First-principles data

r2SCAN gives the Zr-Pd-Pt compound Zr2Pd5Pt (Pbam) a σ_abs/V for a small spherical nanoparticle in water at λ = 400–700 nm of 6.9 μm²/μm³ and a σ_abs/V for a small spherical nanoparticle in water at λ = 700–1350 nm of 1.5 μm²/μm³.
r2SCAN+rVV10 gives LiTlPaCl6 (lithium thallium protactinium chloride) (P-31c) a zz component of the Cl electric-field-gradient tensor in its principal axis system of -2.87 ×10²¹ V/m², an EFG asymmetry parameter η at the Cl site of 0.97, a size of the Cl NMR quadrupolar coupling C_Q of 5.66 MHz and a max. NQR freq. (Cl) of 3.25 MHz.
r2SCAN gives Sr2CaPdPt6B2 (R-3m) a density of states at the Fermi level of 0.17 per eV per atom.
r2SCAN+rVV10 predicts that C17H12MnNO4 (P-1) has a net magnetization of 0.0 μ_B/atom.
r2SCAN predicts that MgCoAs (magnesium cobalt arsenide) (Pnma) has a density of states at the Fermi level of 0.46 per eV per atom.
r2SCAN+U+rVV10 predicts that PbCdMnCl6 (P-31c) has an atomic volume of 26 Å³ per atom.
r2SCAN gives LiCu2O2 (lithium copper oxide) (Pnma) a shear modulus G of 47.8 GPa, a Young's modulus (Y) of 124 GPa, a lateral contraction ratio ν of 0.30, a ρ of 5.51 g/cm3, a bulk modulus (K) of 99.8 GPa and a Ranganathan–Ostoja-Starzewski anisotropy index of 0.73.
r2SCAN predicts that La3Pd3Ga8 (Immm) has a heat of formation of -0.8 eV atom⁻¹.
r2SCAN predicts that CuRh2O6 (copper rhodium oxide) (Pmn21) has a nearest-neighbour Rh–O distance of 1.91 angstrom and a nearest-neighbour Cu–O distance of 1.94 angstrom.
r2SCAN gives the 193Ir Mössbauer spectrum of Sr2Rh3IrSn4 (P-4m2) an isomer shift (IS) at the Ir site relative to Ir metal of -0.56 mm/s.
r2SCAN shifted to the HSE06 gap predicts that Li3CmS3 (R-3) has a n(E ⊥ c) at 589 nm of 2.22 and a refractive index at 589 nm for light polarized along c of 2.23.
r2SCAN gives Y2PdGe2 (yttrium palladium germanide) (C2/m) a nearest-neighbour Pd–Ge distance of 2.52 angstrom and a nearest-neighbour Y–Ge distance of 2.97 angstrom.